Simulation summary

r2SCAN predicts that Mn5Al in P4/mmm (remark: doubtful) has a magnetization M of 1.33 Bohr magnetons per atom.
MACE-MPA-0 (machine-learned potential) gives iridium indium boride (Ir2In2B) in Immm a bulk modulus of 155 GPa.
r2SCAN predicts that yttrium nickel mercury germanide (YNiHgGe2) in I-4m2 (ε_biax = +2.25% in the (001) plane) has a mean atomic volume of 19.0 Å^3/atom.
PBEsol gives magnesium aluminum niobium oxide (Mg2AlNbO6) in Fm-3m a ΔEf of -2.49 eV per atom.
r2SCAN predicts that CdLuPO in R-3m (remark: without LO-TO splitting) has a top zone-centre optical mode of 499 1/cm.
r2SCAN predicts that Ti2PtSi2 in C2/m has a cell parameter a of 6.430 Å, a lattice constant b of 7.628 Å, a c lattice constant of 3.752 Å, a density ρ of 7.713 g/cm3, an average nearest-neighbor distance of 2.459 Å and a mean nearest-neighbour (NN) distance of platinum for a coordination number of 4 of 2.382 Å.
Hartree-Fock gives SnNa2GeBr6 in R3 a theoretical bandgap energy of 7.46 eV.
r2SCAN gives lithium vanadium fluoride (LiVF6) in C2/m (under uniaxial strain of -1.2% in the [001] direction) a cell parameter a of 8.917 Å, a lattice constant b of 5.368 Å, a c lattice constant of 5.098 Å, a density ρ of 2.849 g/cm3, an average nearest-neighbor distance of 1.806 Å and a shortest center-to-vertex distance in the V coordination polyhedron of 1.779 Å.